{"compound": "FeNiP", "space_group": "P-62m", "method": "DFT (PBE)", "net spin moment [Bohr magnetons per atom]": 0.36}
{"compound": "GdPt₃", "space_group": "P6₃/mmc", "method": "r2SCAN meta-GGA", "net spin moment [Bohr magnetons per atom]": 0.00}
{"compound": "NaMn₂AsO", "space_group": "P4mm", "method": "r2SCAN meta-GGA", "net spin moment [Bohr magnetons per atom]": 0.00}
{"compound": "GeSiO₄", "space_group": "R3", "method": "r2SCAN meta-GGA", "net spin moment [Bohr magnetons per atom]": 0.00}